DFT-r2SCAN gives β-Ga$_{2}$O$_{3}$ (space group C2/m) doped with 3.2×10²¹ cm⁻³ Nb (8.33% substitution on the Ga sublattice) (periodic supercell, dopant charge state q = 0, site next to 6 O, undoped r2SCAN cell parameters, site point group m, SOC not included) (remark: not checked against measurements; dopant states pin the Fermi level, so the carrier count is an estimate) a mean energy of the fourth-lowest majority-spin Nb d level in the conduction band (above the valence band edge) of 4.72 eV, a bottom of the fourth-lowest majority-spin Nb d level in the conduction band (above the valence band edge) of 4.68 eV, a top of the fourth-lowest majority-spin Nb d level in the conduction band (above the valence band edge) of 4.80 eV, a filling of the fourth-lowest majority-spin Nb d level in the conduction band of 0.0 % and a share on Nb of the fourth-lowest majority-spin Nb d level in the conduction band of 74 %.